Simulation summary

With vdW-DF2, we obtain for acetone adsorbed on bare NiSi(010), in the setting Pnma, whose b is the shortest axis (molecularly adsorbed at 0.89 per nm²) (remark: the thin slab distorts; the surface is metastable, as it has a lower form) a shortest bond length between an O atom of the adsorbate and an Si atom of the surface of 1.68 Å.
With r2SCAN + one-dimensional multiphonon theory with HSE06 coupling, we obtain for the point defect O_{i} in quartz (silicon(IV) oxide) (space group P3_221) (spin state with total moment 1 μB for defect charge +1 and 0 μB for defect charge 0, metastable form of the defect at charge +1) (remark: from an extrapolated curve; such values missed their lab check badly, and real capture can be far faster) a hole-capture cross section of the 0 charge state at 300 K, direct multiphonon process of 7.8e-20 cm².